{"formula": "NbWO4", "case": "sheet", "xc": "DFT (PBEsol)", "theoretical energy band gap [eV]": 0.00}
{"formula": "GeBi2Te4", "case": "sheet, uniaxial strain of +2% parallel to the shortest primitive vector", "xc": "HSE06 hybrid DFT", "electron affinity (EA) [eV]": 4.22}
{"formula": "orthorhombic Si4CGe3", "sg": "Amm2, No. 38", "case": "+3% uniaxial deformation along [100]", "xc": "PET-OMAD-S (machine-learned potential)", "cell volume per atom [A^3/atom]": 18.3}
{"formula": "BaSrTi2O6", "sg": "P4/mmm", "case": "-1.2% uniaxial strain along [100]", "xc": "r2SCAN meta-GGA", "cell volume per atom [A^3/atom]": 12.3}
{"formula": "hexagonal BiVSe4", "sg": "P-6m2, No. 187", "case": "ε_biax = +1.5% in the (0001) plane, all other strains zero", "xc": "AM05", "DOS near EF (about ±0.2 eV) [states/eV per atom]": 0.558, "spin polarization near the Fermi level [%]": -10.90, "largest atomic spin magnetic moment [Bohr magnetons]": 1.065}
{"formula": "orthorhombic ordered Hf0.5Ti0.5O2", "sg": "Pmn21, No. 31", "measured": "Hf0.5Ti0.5O2 (orthorhombic, Pbcn): optical gap = 3.42 eV (film, annealed, indirect allowed transition, XPS Hf:Ti 0.38:0.62, optical absorption)", "xc": "DFT (PBEsol)", "theoretical energy band gap [eV]": 3.43}
{"formula": "rhombohedral NaLiTa2O6", "sg": "R3, No. 146", "xc": "mBJ", "direction-averaged hole mass mh (harmonic mean) [m_0]": 3.617}
{"formula": "rhombohedral Mg2ZrTiO6", "sg": "R3, No. 146", "xc": "DFT (PBEsol)", "cell volume per atom [A^3/atom]": 10.8}
{"formula": "T1-phase sodium niobium oxide", "sg": "Cmcm, No. 63", "case": "-4.5% equibiaxial strain in (001)", "measured": "unstrained NaNbO3 (lueshite, Pbcm): density = 4.575 g/cm³ (X-ray density)", "xc": "DFT (PBEsol)", "lattice constant a [Å]": 7.373, "b [Å]": 7.455, "cell length c [Å]": 7.988, "ρ_calc [g cm⁻³]": 4.959, "average nearest-neighbor distance ⟨dNN⟩ [Å]": 2.029, "shortest bond length from Na to its first coordination sphere [Å]": 2.289}
{"formula": "AsTe", "sg": "Fm-3m", "case": "+0.5% biaxial strain in the (111) plane", "xc": "DFT (PBEsol)", "energy relative to the unstrained structure [meV/atom]": 0.080, "mean in-plane stress σ∥ (positive = tensile) [GPa]": 0.223}
{"formula": "orthorhombic In5N2P3", "sg": "Imm2, No. 44", "xc": "PBE+D3(BJ)", "theoretical energy band gap [eV]": 0.00}
{"formula": "rhombohedral InGaZnO4 (IGZO)", "sg": "R3m, No. 160", "case": "-1.6% equibiaxial strain in (0001)", "measured": "unstrained InGaZnO4 (amorphous): electron mass = 0.34 m_e", "xc": "r2SCAN+rVV10", "effective mass of electrons [m_0]": 0.23}
{"formula": "tetragonal LaScAl2O6", "sg": "P4/mmm, No. 123", "xc": "DFT (PBE)", "formation energy [eV per atom]": -3.08}
{"formula": "monoclinic Ba2SrTi3O9", "sg": "Pm, No. 6", "xc": "r2SCAN meta-GGA", "formation energy [eV per atom]": -3.42}
{"formula": "monoclinic Cd6S2SeTe3", "sg": "Cm, No. 8", "xc": "PET-MAD-S 1.6 (machine-learned potential)", "formation energy [eV per atom]": -0.67}
{"formula": "monoclinic HfWO4", "sg": "Pc, No. 7", "case": "+1.6% equibiaxial strain in (010)", "xc": "DFT (PBE)", "lattice constant a [Å]": 5.144, "b [Å]": 4.996, "cell length c [Å]": 5.417, "ρ_calc [g cm⁻³]": 10.41, "average nearest-neighbor distance ⟨dNN⟩ [Å]": 2.066, "shortest bond length from Hf to its first coordination sphere [Å]": 2.061}